Simulation summary

Re3Fe4Pd (No. 187) was studied in r2SCAN meta-GGA, where its magnetization M equals 0.00 μB/atom.